Calculated properties

Calculations on the C2H4 adsorption complex on an isolated two-dimensional WS2 single layer (0.72 intact molecules per nm²) with ωB97M-V//r2SCAN+rVV10 (remark: not checked against measurements) yield an adsorption energy (negative if bound) of -0.23 eV.